compound & system & functional & remark & result \\
\hline
otherwise H-covered Si(001)-2×1 & reaction SiHCl3(g) → SiCl3* + H* (dissociative adsorption) at neighbouring atoms of two dimers in one row (bare Si and bare Si), 2.36 nm² cell & RPBE//r2SCAN+rVV10 & r2SCAN+rVV10 missed its lab check on barriers & E$_{a}$ (relative to the adsorbed state) 0.12 eV; E$_{TS}$ relative to separated reactants 0.31 eV; ΔE‡_rev 2.17 eV; ΔE‡_overall, largest rise from any state to a subsequent one 0.31 eV \\
α-cristobalite SiO2(101) with 4.9 single silanols per nm² & reaction W(CO)6 → W(CO)5* + CO (neutral ligand's displacement), 1.63 nm² cell & ωB97M-V//r2SCAN+rVV10 & not checked against measurements & E$_{a}$ (relative to the adsorbed state) 1.56 eV; E$_{TS}$ relative to separated reactants 0.98 eV; reverse barrier from the adsorbed products 0.82 eV; ΔE‡_overall, largest rise from any state to a subsequent one, desorption step included 1.56 eV \\